We ran HSE06 on orthorhombic TiNi2 (Cmcm) and found that its V/N is 12.1 Å³ per atom.
When tetragonal NaCa2SbO (P4/mmm) is calculated with PBEsol, the V/N is 20.8 Å³ per atom.
When tetragonal CsNaPo (P4/nmm) is calculated with r2SCAN, the V/N is 43.4 Å³ per atom.
We ran HSE06 on trigonal Mg5ZnS2Te4 (P3m1) (+2.4% (0001) biaxial strain) and found that its lattice strain perpendicular to the (0001) planes is -1.651 %.
When tetragonal TaRu5Si4 (P4/mmm) (4 GPa) is calculated with r2SCAN+SOC, the density of electronic states g(E) within roughly 0.2 eV on either side of the Fermi level is 0.341 states/eV per atom.
We ran PBEsol on tetragonal Cs2NaAuO (P4/mmm) and found that its E_form is -0.69 eV per atom.
We ran LDA on hexagonal TiWCAs (P-6m2) and found that its density of electronic states g(E) within roughly 0.2 eV on either side of the Fermi level is 0.410 states/eV per atom.
We ran r2SCAN+SOC on tetragonal BaAuIn3 (I4mm) and found that its V/N is 27.7 Å³ per atom.
We ran PBEsol on orthorhombic Sr2AuSb (Amm2) and found that its VRH shear modulus G is 20.73 GPa, its VRH Young's modulus is 53.40 GPa, its total energy with respect to the Fm-3m structure is 38.10 meV per atom, its Poisson's ratio from the Hill-averaged bulk and shear moduli is 0.288, its speed of sound (longitudinal, polycrystalline) is 3.236 km/s and its shear sound speed (polycrystalline) is 1.766 km/s.
We ran PBEsol on SrMgNI (P63mc) (remark: without LO-TO splitting) and found that its highest Γ-point phonon frequency is 464 1/cm.
When tetragonal HfCuAg (I4mm) is calculated with BEEF-vdW, the E_form is 0.00 eV per atom.
We ran HSE06 on NaLiTa2S4 (P-3m1) (-0.5% biaxial strain in the (0001) plane) and found that its frequency of the lowest Γ-point optical mode (negative values denote imaginary frequencies) is 45.03 1/cm.
When HgPb3S4 (P-43m) is calculated with r2SCAN, the E_form is -0.36 eV per atom.
We ran r2SCAN+rVV10 on triclinic MnPtO4 (P-1) and found that its V/N is 11.0 Å³ per atom.
When tetragonal ordered Ge0.9Si0.1 (I-4) is calculated with HSE06, the theoretical bandgap is 0.87 eV.
We ran SOGGA on PbTa2O6 (P4/mmm) (remark: without LO-TO splitting) and found that its highest Γ-point phonon frequency is 884 1/cm.